Relaxed structures from a DFT study of Sc on Hf's site next to Ti on Hf's site in HfZrO4 (Pc); polar orthorhombic phase, Hf and Zr in alternate (001) planes

They can include metastable forms, forms that only their symmetry keeps from distorting, and reference structures, such as a clean host or a free molecule. Many lattices were held, and may come from another functional. Learned potentials proposed many of the starting structures, and made any amorphous part.

A supercell with the defect (22 Hf, 96 O, 1 Sc, 1 Ti and 24 Zr atoms, net moment 1 μB), relaxed in HSE06:
144
Lattice="-5.2731 -10.1022 5.0861 -5.25 5.0511 -10.1482 5.2808 -5.0511 -10.1641" pbc="T T T"
Zr -0.116 -1.177 -17.771
O -1.338 -4.81 -16.498
O -1.391 0.186 -16.516
O -0.684 -2.17 -15.94
Sc -2.377 -6.12 -15.164
Hf 0.202 -3.868 -15.232
Hf -2.423 -1.174 -15.228
O -3.807 -0.172 -13.966
O -1.173 0.184 -13.977
O -3.829 -5.213 -13.94
O -1.162 -4.835 -13.938
O -4.575 -7.973 -13.46
O -1.903 -7.234 -13.385
O -4.541 -2.856 -13.435
O 0.736 -2.854 -13.425
O -1.915 -2.168 -13.423
Zr -2.77 -8.9 -12.686
Zr -5.375 -6.249 -12.694
Zr -0.155 -6.236 -12.685
Zr -2.771 -3.867 -12.685
Zr 2.502 -3.876 -12.691
Zr -0.139 -1.185 -12.691
Zr -2.782 1.19 -12.691
O -4.026 -10.285 -11.4
O -1.399 -9.924 -11.406
O -4.034 -5.23 -11.397
O 1.211 -5.221 -11.411
O -1.41 -4.867 -11.396
O 3.816 -4.922 -11.437
O -4.033 -0.173 -11.407
O -1.409 0.19 -11.409
O -3.356 -7.89 -10.891
O -5.972 -7.256 -10.872
O -0.71 -7.246 -10.861
O 1.971 -2.854 -10.869
O -3.346 -2.846 -10.875
O -5.979 -2.203 -10.881
O -0.698 -2.197 -10.876
O -3.365 2.231 -10.9
Hf 0.195 -8.921 -10.154
Hf 2.818 -6.234 -10.161
Hf -2.433 -11.282 -10.138
Hf -5.065 -8.926 -10.143
Hf -2.44 -6.228 -10.142
Hf -5.068 -3.869 -10.141
Hf 0.191 -3.878 -10.148
Hf -2.44 -1.176 -10.147
Hf -5.076 1.168 -10.139
O 4.135 -4.843 -8.954
O -3.802 -10.273 -8.877
O -1.169 -9.923 -8.879
O -3.816 -5.228 -8.878
O 1.47 -5.215 -8.89
O -6.455 -4.873 -8.881
O -1.172 -4.88 -8.881
O -3.813 -0.171 -8.888
O -6.457 0.168 -8.886
O -1.179 0.172 -8.887
O 0.73 -7.913 -8.366
O -7.18 -7.235 -8.353
O 0.722 -2.858 -8.364
O -7.191 -2.197 -8.361
O -1.919 -2.187 -8.355
O -1.89 -12.288 -8.33
O -4.543 -7.922 -8.342
O -1.922 -7.246 -8.349
O 3.356 -7.208 -8.344
O -4.554 -2.865 -8.346
O -4.545 2.185 -8.35
Zr -8.045 -3.889 -7.651
Zr -0.106 -11.286 -7.632
Zr -2.767 -8.932 -7.586
Zr 2.5 -8.919 -7.601
Zr -0.147 -6.25 -7.603
Zr -5.415 -6.249 -7.6
Zr -2.79 -3.862 -7.597
Zr 2.484 -3.859 -7.611
Zr -5.438 -1.188 -7.574
Zr -0.153 -1.192 -7.605
Zr -2.781 1.178 -7.604
O 1.216 -10.262 -6.361
O -4.052 -10.281 -6.32
O -1.409 -10.041 -6.321
O -4.071 -5.224 -6.325
O 1.215 -5.23 -6.334
O -9.383 -5.133 -6.269
O -6.74 -4.866 -6.321
O -1.424 -4.887 -6.328
O -4.029 -0.191 -6.325
O -1.402 0.18 -6.331
O -0.522 -12.491 -5.763
O -3.351 -7.915 -5.794
O 1.922 -7.9 -5.799
O -0.734 -7.293 -5.822
O -5.989 -7.242 -5.791
O 1.91 -2.855 -5.811
O -3.366 -2.847 -5.793
O -6.04 -2.235 -5.825
O -0.73 -2.21 -5.815
O -3.34 2.196 -5.795
O -8.686 -2.815 -5.745
Hf -5.092 -8.92 -5.067
Hf 0.204 -8.945 -5.065
Hf -2.455 -6.234 -5.066
Hf -5.099 -3.856 -5.061
Hf 0.179 -3.873 -5.066
Hf -2.449 -1.176 -5.064
Ti 0.168 -14.032 -4.988
Hf -2.474 -11.284 -5.022
Hf -7.734 -6.224 -5.047
O -3.817 -10.282 -3.812
O -1.187 -9.935 -3.812
O -9.091 -5.221 -3.801
O -3.826 -5.234 -3.806
O -6.46 -4.874 -3.803
O -1.191 -4.884 -3.815
O -3.823 -0.178 -3.807
O -1.183 0.176 -3.812
O -1.926 -12.272 -3.255
O -4.561 -7.927 -3.265
O -7.194 -7.235 -3.27
O -1.926 -7.237 -3.276
O -4.558 -2.866 -3.278
O 0.699 -2.863 -3.278
O -1.923 -2.185 -3.278
Zr -2.776 -8.915 -2.521
Zr -5.421 -6.236 -2.526
Zr -0.148 -6.237 -2.533
Zr -2.787 -3.866 -2.536
Zr -0.166 -1.172 -2.496
O -4.046 -10.29 -1.25
O -1.407 -9.929 -1.259
O -4.047 -5.234 -1.253
O -1.415 -4.872 -1.26
O -3.354 -7.914 -0.721
O -5.985 -7.253 -0.71
O -3.361 -2.852 -0.732
O -0.733 -2.215 -0.714
Hf -2.445 -11.29 -0.005
Hf -5.09 -8.931 0.005
Hf -2.455 -6.229 -0.001
O -3.828 -10.298 1.282
O -3.831 -5.236 1.266
O -4.538 -7.92 1.794
